Compound & System & Theory & Remark & Fermi contact coupling A$_{iso}$ of ¹⁷O [MHz] & Principal ¹⁷O hyperfine coupling constant of smallest magnitude [MHz] & Oxygen-17 principal hyperfine parameter A of intermediate magnitude [MHz] & ¹⁷O hyperfine principal value (largest in magnitude) [MHz] \\
\hline
amorphous InGaZnO4 of low density (5.24 g/cm³) & O atom (neighbours Ga at 1.83 Å (which has 4 O), Ga at 1.88 Å (3 O), In at 2.09 Å (5 O); 3.16 Å from the defect) at an O vacancy (charge +1; the missing O was bonded to 2 Ga and 2 Zn; nearest metals Ga at 1.7 Å, Zn at 2.1 Å, Zn at 2.3 Å, Ga at 2.6 Å and Zn at 3.5 Å) & HSE06 on r2SCAN geometries & not checked against measurements; a learned potential made the glass; the structure isn't a minimum in HSE06; this form is never the stable one in HSE06 & -38.0 & -29.6 & -30.0 & -54.4 \\
amorphous InGaZnO_x (In/Ga/Zn molar ratio 1/3/2) & O atom (neighbours Ga at 1.82 Å (which has 3 O), Ga at 1.87 Å (4 O), Zn at 1.96 Å (4 O); 2.89 Å from the defect) at an O vacancy (charge +1; the missing O was bonded to 3 Ga; nearest metals Ga at 1.7 Å, Ga at 1.9 Å, Ga at 2.2 Å, Ga at 3.4 Å and Ga at 3.5 Å) & HSE06 on r2SCAN geometries & not checked against measurements; a learned potential made the glass; this form is never the stable one in HSE06 & -32.6 & -20.8 & -21.5 & -55.7 \\